GeSb2Te4 (R3m), sheet, 1 layer
functional: LDA
calculated band gap E_g: 0.4 eV

bcc indium
functional: r2SCAN
cell length a: 3.765 Å

zinc germanium nitride (11-20) (R3m), 6.4 Å thick film
functional: r2SCAN
E_surf: 1.3 J/m^2

Ti3CN2 (P-3m1), (10-10) surface, 5.2 Å film
functional: PBEsol
average nearest-neighbour interatomic distance: 1.923 Å
film thickness t from the outermost nuclear positions: 3.979 Å
shortest interatomic contact: 1.893 Å

magnesium titanate (C2/m), neutral vacancy on the oxygen sublattice (V_O) (5-fold site), 30-atom supercell
functional: PBEsol
calculated largest spacing between adjacent energy levels near the Fermi level: 2.181 eV
calculated highest occupied to lowest unoccupied eigenvalue gap: 0.470 eV
experimental value: undoped MgTiO3 (R-3): band gap 3.7 eV (298 K)

Pt3LaSi (Pmm2), gallium at the silicon position (Ga_Si), sublattice concentration 1/6
functional: PBEsol
remark: doubtful: it relaxed to a cell whose proportions differ from the given one's by over 8%
ΔE_sub: 0.8 eV

Nb3CN2 (Immm)
functional: PET-OMat-S (machine-learned potential)
remark: without LO-TO splitting
highest-frequency Γ mode without LO–TO splitting: 704 1/cm

AlInAsSb (R3m)
functional: PBEsol
mean atomic volume: 28 Å3/atom

CdHg3Te4 (P-43m)
functional: PBE+D3
mean atomic volume: 36 Å3/atom

CuLi5Cl6 (P3m1), cadmium at the lithium position (Cd_Li) (site 2 of 5), sublattice concentration 1/15
functional: RPBE
total magnetic moment per cell: 0.996 μ_B
largest local spin magnetic moment μ_spin: 0.331 μ_B

AlB2N3 (Amm2)
functional: r2SCAN+rVV10
remark: doubtful: the cell and its end members may not have kept one structure
energy relative to the composition-weighted average of BN and AlN in their P-6m2 forms: 136.8 meV/atom

Ru (Fm-3m), (111) surface, 4.4 Å film
functional: r2SCAN
E_vac − E_F: 5.1 eV
experimental value: Ru (hcp, P63/mmc): work function 4.71 eV (298 K)